Simulation summary

r2SCAN + T-matrix and Boltzmann transport predicts that a B interstitial defect in 4H-SiC (P6₃mc) (polytype 4H, defect charge +1, defect conc. 1E20/cm3, excl. free-carrier scattering, directional avg.) (remark: this method missed its lab check on dopants that give free carriers; the defect's scattering is probably a little low) has a lattice thermal conductivity κL at 300 K for a boundary mean free path of 20 nm of 25.1 W/(m K), a lattice thermal conductivity κL at 300 K for a boundary mean free path of 100 nm of 56.7 W/(m K) and a lattice thermal conductivity κL at 300 K for a boundary mean free path of 1000 nm of 124 W/(m K). HSE06 (partly with r2SCAN force constants) + T-matrix and Boltzmann transport gives Y replacing Al in α-Al₂O₃ (charge state 0, orientational average) (remark: the same calculation in r2SCAN missed its lab check) a 300 K lattice thermal conductivity at a defect density of 1E17 cm-3 of 37.3 W/(m K), a 300 K lattice thermal conductivity at a defect density of 1E18 cm-3 of 37.1 W/(m K), a phononic thermal conductivity at 300 K with 1 × 10¹⁹ defects per cubic centimetre of 35.1 W/(m K), a phonon thermal conductivity at 300 K and a defect density of 1 × 10²⁰ cm⁻³ of 27.0 W/(m K) and a κL at 300 K with 1 × 10²¹ defects/cm³ of 13.2 W/(m K). r2SCAN + T-matrix and Boltzmann transport predicts that P replacing O in B1 MgO (uncharged, spin moment 1 μB per defect, 1e20 defects per cm³) (remark: this method missed its lab check; leaves out scattering by the defect's spin or reorientation; the change in the bonds probably reaches beyond the atoms calculated) has a lattice thermal conductivity κL at 300 K for a boundary mean free path of 20 nm of 14.3 W/(m K), a lattice thermal conductivity κL at 300 K for a boundary mean free path of 100 nm of 20.6 W/(m K) and a lattice thermal conductivity κL at 300 K for a boundary mean free path of 1000 nm of 26.7 W/(m K).